DFT results

Crystal, Space group, Method, Mean atomic volume [Å^3/atom]
CuTi6Te2, P-62m, r²SCAN, 18